1. BaPbSn2O6 (P4/mmm): revPBE+D3 (remark: doubtful: it includes the strain energy of another functional's geometry) formation energy -1.7 eV/atom
2. InGa3Sb3As (Cm): PET-OMat-S (machine-learned potential) lowest optical phonon at the zone centre (negative if imaginary) 35.60 cm⁻¹
3. NaAg2SbS4 (I-42m): DFT-PBE (remark: doubtful) hole mass (harmonic mean over directions) 0.821 m_e
4. PtCo5Pd2 (P3m1): DFT-PBEsol density of states within about 0.2 eV of the Fermi level 0.913 states/eV per atom, spin polarisation near the Fermi level -48.83 %, largest spin moment on one atom 1.765 μB
5. Hf2TiVO8 (P-42m): DFT-PBEsol largest spin moment on one atom 0.748 μB
6. EuGeN2 (P3m1): DFT-r2SCAN mean Fermi velocity 1.344 10⁵ m/s, largest spin moment on one atom 6.328 μB
7. MgZnO2 (P-4m2), biaxial ε∥ = +1%, (001) plane: rigid-ion Morse (force field) energy relative to the unstrained cell 0.465 meV/atom, mean in-plane stress, positive in tension 0.610 GPa
8. Cd2SeTe (P3m1): revTPSS calculated smallest direct gap 0.425 eV
9. B2 ruthenium monosilicide: DFT-PBEsol lattice constant a 2.911 Å, density 8.698 g/cm³, mean distance to the nearest neighbour 2.521 Å [expt.: a = 2.9 Å (α, CsCl type), density = 8.5 g/cm³ (β, B2)]
10. tungsten disulphide (P-3m1): GFN1-xTB (tight binding) density of states within about 0.2 eV of the Fermi level 0.378 states/eV per atom, mean Fermi velocity 4.400 10⁵ m/s, energy relative to the trigonal prismatic (2H) structure 262.2 meV/atom
11. rutile titania, +1% [001] uniaxial strain: DFT-HSE06 calculated smallest direct gap 3.300 eV [expt.: unstrained TiO2 (rutile, P42/mnm): smallest direct gap = 3.2 eV]
12. TiWN2 (P-6m2), P = 4 GPa: DFT-PBEsol lowest optical phonon at the zone centre (negative if imaginary) 169.3 cm⁻¹
13. Rb2CoNi3F10 (P-1): PBE+U largest spin moment on one atom 2.800 μB
14. Mg16Fe12Hg (Cm): DFT-PBE volume 16 Å³/atom
15. SrScSn2Si2 (Amm2), biaxial ε∥ = -1%, (001) plane: DFT-PBEsol (remark: doubtful) energy relative to the unstrained cell 1.769 meV/atom
16. ScPb2TaO6 (Pmm2), +2% axial strain along [001] at fixed cross-section: HSEsol calculated smallest direct gap 3.726 eV
17. TiMoSi2 (Pmm2), +0.75% biaxial strain in the (001) plane: DFT-r2SCAN calculated band gap 0.0 eV
18. Ga4PAs3 (P-4m2): PET-MAD-S 1.6 (machine-learned potential) volume 22 Å³/atom
19. TaWSSe3 (P3m1): rVV10 volume 21 Å³/atom
20. SnGe2SiO8 (Cmmm), -1.5% [100] uniaxial strain: rigid-ion Morse (force field) volume 10 Å³/atom
21. Cs2Pd2PtS4 (Fmmm): DFT-PBEsol electron effective mass 1.36 m_e
22. Pd3In2 (R-3m): LAK calculated band gap 0.0 eV
23. InGa3Sb4 (Pmm2), +5.4% shear, axes [001] and [100]: DFT-PBEsol energy relative to the unstrained cell 9.191 meV/atom, shear stress 1.861 GPa
24. TiVO4, 2D slab: DFT-PBE density of states within about 0.2 eV of the Fermi level 0.570 states/eV per atom, spin polarisation near the Fermi level 99.92 %, largest spin moment on one atom 0.924 μB